Computed values

bare monoclinic ZrO₂(001) substrate, ordered monolayer of the carboxylic acid C19H38O2 (R-COOH → RCOO* + H*, R = octadecyl, H* on a surface anion), Γ = 3.73 molecules nm⁻², 1/cell; rev-vdW-DF2 (remark: this kind of calculation missed its lab check; such changes were mostly too negative; the surface may rebuild to a lower form; includes a rearrangement of the surface); Φ_coated − Φ_uncoated (step in E_vac at zero band bending): -1.53 eV
the aqueous cleavage of the Si-O bond of SiF3-OSiF3 (a cluster model of SiO2) by HF2⁻, 3 further explicit waters, etchant at 1 mol/L, associative path; ωB97M-V/C-PCM//B3LYP-D4 (remark: this method missed its lab check; rough, as its top isn't a saddle); Gibbs energy of activation at 25 °C taken as the largest increase from the reactants or any preceding minimum: 30.2 kJ mol⁻¹; log10 k (Eyring, per bond, k in s⁻¹, 25 °C, 1 M etchant): 7.5
the aqueous cleavage of the Si-N bond of SiF2-NH in the ring SiF2NH(SiH2NH) (a cluster model of silicon nitride) by HF, 3 further explicit waters, etchant at 1 mol/L, associative path; r2SCAN-D4/SMD//B3LYP-D4 (remark: this method missed its lab check; in ωB97M-V/SMD it lies below a neighboring minimum, so is no barrier from that side); G(TS2, 2 H transfers) − G(separated reactants) at 25 °C: 1.6 kJ mol⁻¹; TS3 free energy vs. free reactants (Si-N bond rupture, 25 °C): -75.6 kJ mol⁻¹
a-InZnO (In:Zn = 5:1), In atom (bonded to 5 O and 1 H; to 6 O without the defect; 2.12 Å from the defect) at an O vacancy holding one H (charge +1; as H on metal; the missing O was bonded to 3 In and 1 Zn; nearest metals In at 2.1 Å, In at 2.2 Å, In at 2.6 Å, Zn at 3.3 Å and In at 3.4 Å); LAK on r2SCAN geometries (remark: such values missed their lab check, which had only other elements; a learned potential made the glass; the sign means little, as η is near 1); C_Q (e²qQ/h) of ¹¹⁵In: -218 MHz
2H-MoSe₂, selenium-site bismuth (Bi_Se), growth conditions chosen to minimise the dopant's formation energy, chemical potentials of 0 eV (Bi) and -1.13 eV (Se) referenced to the elements; r2SCAN+rVV10 with HSE06 band edges (remark: the defect may not keep this charge in a larger cell; not checked against measurements); formation energy (charge +1, Fermi level at VBM): 1.42 eV
polar orthorhombic (Pca21) Hf0.5Zr0.5O2 with Ba on 6.25% of the cation sites and compensating vacancies on 3.12% of the O sites, (001) film at 0% biaxial strain, one quasi-random Hf15Zr15Ba2O62 cell, single domain, axis 1 the long one and 3 along the polarization as counted from fluorite; PBEsol (remark: not checked against measurements); stiffness tensor element c11: 336 GPa; stiffness tensor element c22: 314 GPa; stiffness tensor element c33: 325 GPa; stiffness tensor element c23: 104 GPa; stiffness tensor element c13: 103 GPa; stiffness tensor element c12: 125 GPa
Si0.5Ge0.5(100)-(2×1), with one H on each dimer atom, etch step (*GeH)(*Si)2SiH + HF(g) → (*Si)2SiHF + *GeH2 (HF breaking the Si-Ge dimer bond), at the Si that starts bonded to H at 1.49, Si at 2.35, Si at 2.36 and Ge at 2.46 Å, whose 2.46 Å bond breaks, 1.22 nm² cell; transition-state theory on r2SCAN+rVV10 (remark: this method missed its lab check on barriers; one random arrangement of the alloy); log10 of the rate constant in s⁻¹ for reaction from the adsorbed state at 25 °C: -11.2; log10 of the rate constant in s⁻¹ for reaction from the adsorbed state at 250 °C: -1.1
gaseous Nb(NH2)2, name: diamidoniobium; G0W0@ωB97X-D3(BJ)//ωB97X-D3(BJ) (remark: not checked against measurements); ionization energy of occupied level 7, counted from the highest, degenerate levels grouped: 13.4 eV; ionization energy of occupied level 8, counted from the highest, degenerate levels grouped: 16.1 eV; ionization energy of occupied level 9, counted from the highest, degenerate levels grouped: 25.6 eV; ionization energy of occupied level 10, counted from the highest, degenerate levels grouped: 38.2 eV
quartz (O₂Si) (P3₂21), pair made of silicon-site gallium and silicon-site zirconium (Ga_Si–Zr_Si), charge 0, spin 1/2, about C1 symmetry, nucleus: Zr with 4 O at 1.90 to 2.05 Å, part of the defect, 2.05 Å from the atom with the most spin; r2SCAN on HSE06 geometries (remark: HSE06, which gave the structure, may spread the hole too far; the isotropic part is numerically unsure by about 3 MHz; the isotropic part lacks core polarization; in a test radical the isotropic part was over 25% off the all-electron value); isotropic hyperfine parameter a for zirconium-91: 13.2 MHz
splitting of surface-bound MoO₂Br₂ into adsorbed MoOBr₂ and one oxygen adatom on the silicon-terminated (110) face of Mo₃Si precovered with 17.7 molybdenum atoms per square nanometer, simulation cell of 1.35 nm² in the surface plane; harmonic transition-state theory on RPBE//rev-vdW-DF2 (remark: the barrier may be too high, as the path starts above the reactants' lowest state; may be too fast, as any rise to the separated fragments isn't counted); log10 of the reactive sticking coefficient at 300 °C: 0.0
H₃PO₄-induced Si–C bond scission in SiF₃–CH₃ (low-k OSG cluster model) in water, plus 3 explicit H2O, etchant conc. 1 M, proceeding associatively; ωB97M-V/SMD//B3LYP-D4 (remark: this method missed its lab check); ΔG of the adduct intermediate with respect to the separate reactants at 25 °C: 34.8 kJ mol⁻¹
rutile O₂Ti (P4₂/mnm), titanium-site ruthenium (Ru_Ti), charge +2, spin 1, about C2 symmetry, nucleus: O with 1 Ru at 1.93 Å and 2 Ti at 1.98 to 2.03 Å, 1.93 Å from the atom with the most spin, mean of 2 alike; r2SCAN on HSE06 geometries; ¹⁷O NQCC: -3.60 MHz; net unpaired spin inside the atomic Voronoi polyhedron: 0.153 electrons
a-InGaO (In:Ga = 1:1), O atom (bonded to 1 In and 2 Ga; 2.74 Å from the defect) at interstitial H (charge -1; as a hydroxyl; nearest metals Ga at 2.3 Å, Ga at 2.5 Å, In at 2.6 Å, Ga at 2.6 Å and In at 2.9 Å); r2SCAN (remark: not checked against measurements; a learned potential made the glass; metals trap two of the electrons, and in HSE06 such forms are almost never as stable as charge +1; includes a lasting rearrangement of the glass; without the cell's charged background, about 0.2 eV higher per unit of positive charge; with the core hole its sign may differ); ΔE_B(O 1s, initial state) with respect to the pristine-film O average: 0.06 eV; initial-state chemical shift of the O 1s XPS binding energy from the same atom's defect-free value: -0.42 eV
amorphous InGaZnO_x (In/Ga/Zn molar ratio 5/1/6), In atom (bonded to 6 O; 3.55 Å from the defect) at an O vacancy with one H 2.4 Å away (charge -1; as H on metal; the missing O was bonded to 1 In and 2 Zn; the metals nearest to the vacant site are Zn at 1.5 Å, Zn at 1.6 Å, In at 2.4 Å, Zn at 2.8 Å and Zn at 2.9 Å); HSE06 on r2SCAN geometries (remark: such values missed their lab check, which had only other elements; a learned potential made the glass; it may ionize in a larger cell; metals trap two of the electrons, and in HSE06 such forms are almost never as stable as charge +1); C_Q (e²qQ/h) of ¹¹⁵In: -131 MHz
reaction MoCp2Cl2* → Mo(cyclo[CCHCHCHCH])CpCl2* + H* on Mo(110) precovered with 5.7 CH3 per nm², simulation cell of 1.75 nm² in the surface plane; harmonic transition-state theory on rev-vdW-DF2 (remark: this method missed its lab check on clean surfaces' barriers; an adsorbed state may be short-lived; may be too fast, as any rise to the separated fragments isn't counted); log10 of the rate constant of the forward reaction in s⁻¹ at 200 °C: 11.7; log10 of the rate constant of the forward reaction in s⁻¹ at 300 °C: 12.0; log10 of the rate constant of the forward reaction in s⁻¹ at 400 °C: 12.2
diffusion of the interstitial F along the (112)[1-10] symmetric tilt grain boundary in C11b MoSi2; PBEsol (remark: not checked against measurements; some host atoms leave their sites in the lowest form; not relaxed in its magnetic state); migration energy barrier in the [111̄] direction: 1.62 eV; excess migration barrier over bulk for the easiest direction: 1.32 eV; migration barrier in the easiest direction minus the bulk's, plus the segregation energy: -1.89 eV
net reaction TiI₄(g) + 2SiH₃N(CH₃)₂(g) = TiSi(s) + SiI₄(g) + 2HN(CH₃)₂(g) + 2H₂(g); RPBE//rev-vdW-DF2 (remark: this method missed its lab check, putting depositions too far uphill); electronic reaction energy ΔE_r: 0.68 eV; free energy change of the reaction at 200 °C, 1 bar of each gas: -0.18 eV; free energy change of the reaction at 300 °C, 1 bar of each gas: -0.37 eV; free energy change of the reaction at 400 °C, 1 bar of each gas: -0.56 eV
clean W(110), surface W atom (bonded to 10 W, and to C of the adsorbate; level with the adsorbate-free surface's top heavy atom; one of 2 alike) beside intact adsorbed benzaldehyde, adsorption density 0.88 nm⁻²; r2SCAN+rVV10; lower end of the W–W bond-length range: 2.68 Å; largest bond length d(W–W): 3.17 Å; distance from surface W to the bonded C atom of the adsorbate: 2.49 Å
orthorhombic IrSi (Pnma), Pᵢ diffusion, stable configuration: substitutional P on the Si sublattice plus the ejected Si atom; PBEsol on rescaled r2SCAN geometries (remark: not checked against measurements; the lowest interstitial has a host atom off its site, which may take a high barrier to reach; in the undisturbed crystal it would dissolve less, bind to vacancies more strongly and perhaps move faster; one hop wasn't confirmed by a DFT saddle, so a barrier may be higher); activation energy for migration along [010] neglecting zero-point energy: 1.12 eV; diffusion barrier along [010] with r2SCAN zero-point correction: 1.10 eV
silicon dangling bond with two O back-bonds and one Si back-bond near the SiO₂/Si(110) interface, 1.4 Å into the amorphous SiO2 from interface 1, total charge 0, reaction: Si-Cl + H2O → Si-OH + HCl; RPBE (remark: one path at one site in one model; a higher saddle may be missing; not checked against measurements); ΔE_TS relative to a lone neutral passivated DB and H₂O gas: 1.40 eV
amorphous MoN with one Mo atom replaced by In, avg. over sites; PBEsol on r2SCAN geometries (remark: not checked against measurements; a learned potential made the glass; only 2 sites gave a value; sites were chosen for an easy hop of the host's atom); binding energy to a neighboring Mo vacancy (positive = attractive): 1.11 eV
HfSiO4 (I41/amd), Al on Si's site next to P on Si's site, charge -1, spin 1/2, about C1 symmetry, nucleus: Hf with 8 O at 2.10 to 2.27 Å, 3.49 Å from the atom with the most spin; r2SCAN on HSE06 geometries (remark: this charge is never the stable one; the isotropic part lacks core polarization); isotropic hyperfine coupling constant of ¹⁷⁷Hf: -8.54 MHz; ¹⁷⁷Hf anisotropic hyperfine parameter b (A∥ = a + 2b): 0.34 MHz
α-Al₂O₃ (R3̄c), pair made of aluminum-site germanium and aluminum-site zinc (Ge_Al–Zn_Al), charge +1, spin 1/2, about C1 symmetry, nucleus: Ge with 6 O at 1.81 to 1.96 Å, part of the defect, 3.22 Å from the atom with the most spin; HSE06 (remark: the isotropic part lacks core polarization); ⁷³Ge Fermi contact hyperfine interaction: 1.19 MHz; anisotropic ⁷³Ge hyperfine coupling constant b (A∥ = a + 2b): -0.04 MHz
bond scission in IrH(CO)₄* to give IrH(CO)₃* and CO* on Ir(111) with a pre-existing NH adlayer of density 5.8 nm⁻², simulation cell of 1.03 nm² in the surface plane; r2SCAN+rVV10//rev-vdW-DF2 (remark: the same calculation in rev-vdW-DF2 missed its lab check on clean surfaces' barriers; the layer rearranges into a higher form than its reference, and a lower one may exist; an adsorbed state may be short-lived; an earlier saddle may be higher); reaction barrier measured from the adsorbed reactant: 0.21 eV
a single In adatom at a close-packed step of Nb(110); PBEsol; closest Nb contact distance at the base of the step: 2.85 Å; AIM atomic charge at the step's foot: -0.29 e; Hirshfeld local magnetic moment magnitude at the bottom of the step: 0.00 μ_B
clean Al(111), O atom (in C11H10Co2O5; bonded to C; one of 5 alike) of the adsorbed product of the step CCTBA → CO* + C11H10Co2O5* (CCTBA dissociates at its Co-C bond), adsorption density 0.91 nm⁻²; r2SCAN+rVV10 (remark: the product may have lower forms); bond length d(O-C): 1.15 Å; z coordinate relative to the highest non-hydrogen atom of the slab without adsorbate: 2.8 Å
glassy InGaZnO₄, Zn atom (bonded to 4 O; 3.08 Å from the defect) at interstitial H (charge +1; as a hydroxyl; nearest metals In at 2.5 Å, Zn at 2.5 Å, Zn at 2.5 Å, Ga at 2.8 Å and Zn at 3.1 Å); r2SCAN (remark: such values missed their lab check; a learned potential made the glass); C_Q (e²qQ/h) of ⁶⁷Zn: -18.3 MHz; η (EFG): 0.89
isolated Mn adatom on the clean, W-terminated WC(0001) surface; r2SCAN+rVV10 (remark: functionals disagree on its spin); nearest-neighbor W distance at the lowest-energy site: 2.58 Å; adsorption height at the most stable site, measured from the clean surface's topmost atom: 2.08 Å; Bader charge at the preferred adsorption site: 0.28 e; adatom spin moment magnitude (Hirshfeld) at the preferred adsorption site: 4.22 μ_B
splitting of surface-bound AlH(CH₃)₂ into adsorbed Al(CH₃)₂ and one hydrogen adatom on the aluminum-terminated (100) face of RuAl precovered with 16.7 oxygen atoms per square nanometer, simulation cell of 1.07 nm² in the surface plane; harmonic transition-state theory on RPBE//rev-vdW-DF2 (remark: the surface itself rearranges; the layer rearranges into a lower form than its reference; an adsorbed state may be short-lived; the layer has a lower arrangement that the search missed; only an estimate, as no saddle converged; may be too fast, as any rise to the separated fragments isn't counted); log10 of the reverse rate constant in s⁻¹ at 300 °C, per site at unit coverages: -2.8
product complex of the gas-phase abstraction Ni(tmeda)Cl2 + F → Ni(CH3N(CH3)CH2CHN(CH3)CH3)Cl2 + HF, doublet; tmeda: tetramethylethylenediamine; r2SCAN-D4//ωB97X-D3(BJ) (remark: not checked against measurements; spin-contaminated); relative enthalpy at 298 K (vs. separated reactants): -279.1 kJ mol⁻¹
gaseous Se(NEtMe)2, name: bis(ethylmethylamido)selenium; PBE0-D3(BJ)//ωB97X-D3(BJ) (remark: not checked against measurements; the ion is at best metastable); IE_ad: 6.94 eV
zinc-blende GaP, pair made of gallium-site cadmium and hydrogen in an interstitial position (Cd_Ga–Hᵢ), charge -1, spin 1/2, about C3v symmetry, nucleus: P with 3 Ga at 2.32 to 2.33 Å and 1 Cd at 2.50 Å, 5.6 Å from the atom with the most spin, mean of 3 alike; HSE06 (remark: this charge is never the stable one; the isotropic part lacks core polarization); isotropic ³¹P hyperfine coupling constant: 48.9 MHz; axial hyperfine parameter b of phosphorus-31 (with A∥ = a + 2b): 4.10 MHz